formula  space group  case  method  remark  result
Ag2ZnF5(0 0 1)  Cmcm  15.9 Å film  r2SCAN+D3(BJ)  -  density of states within about 0.2 eV of the Fermi level 0.554 states/eV per atom
GdPd2Si(1 0 0)  Pnma  7.3 Å film  DFT-PBEsol  -  density of states within about 0.2 eV of the Fermi level 0.889 states/eV per atom; spin polarisation near the Fermi level -17.80 %; largest spin moment on one atom 7.021 μB
TiCr2  -  film, in (10-10) orientation,, about 8 Å thick  DFT-HSE06  -  density of states within about 0.2 eV of the Fermi level 0.694 states/eV per atom
VFeGa(1 1 0)  I4mm  14.1 Å film  DFT-PBEsol  -  density of states within about 0.2 eV of the Fermi level 0.829 states/eV per atom
CaMg5Ag2  Immm  (010) surface, 8.7 Å film  DFT-r2SCAN  doubtful  density of states within about 0.2 eV of the Fermi level 0.585 states/eV per atom
InGa4Al(1 0 0)  C2/m  6.8 Å film  DFT-HSE06  -  density of states within about 0.2 eV of the Fermi level 0.337 states/eV per atom
Mo3Pd2N  P4132  (001) surface, 8.5 Å film  DFT-HSE06  -  density of states within about 0.2 eV of the Fermi level 0.528 states/eV per atom
Pt2Cu  Cmcm  -  r2SCAN+SOC  -  density of states within about 0.2 eV of the Fermi level 0.816 states/eV per atom
BaIrRh2In4(10-10)  R-3m  5.2 Å film  DFT-r2SCAN  -  density of states within about 0.2 eV of the Fermi level 0.445 states/eV per atom
Sc3HfCu2  P4mm  -  MGGAC  -  density of states within about 0.2 eV of the Fermi level 1.018 states/eV per atom; spin polarisation near the Fermi level 21.75 %; largest spin moment on one atom 0.347 μB
Pd6Ge2As  P-62m  (10-10) surface, 5.9 Å film  DFT-r2SCAN  -  density of states within about 0.2 eV of the Fermi level 0.433 states/eV per atom
YScAu2Ge2(11-20)  P3m1  4.4 Å film  DFT-r2SCAN  -  density of states within about 0.2 eV of the Fermi level 0.258 states/eV per atom
V2O3 (vanadium sesquioxide)  C2/m  -  DFT-PBEsol  -  density of states within about 0.2 eV of the Fermi level 0.637 states/eV per atom
ZrRhAg2  I4/mmm  -  DFT-PBEsol  -  density of states within about 0.2 eV of the Fermi level 0.267 states/eV per atom; mean Fermi velocity 6.168 10⁵ m/s; shear modulus (Hill average) 58.83 GPa; Young's modulus (Hill average) 157.5 GPa; elastic constant C11 227.4 GPa; elastic constant C12 178.0 GPa
WMoCr  P3m1  -  HSEsol+SOC  -  density of states within about 0.2 eV of the Fermi level 0.310 states/eV per atom
Nb2W2Mo3  C2/m  -  DFT-PBEsol  -  density of states within about 0.2 eV of the Fermi level 0.498 states/eV per atom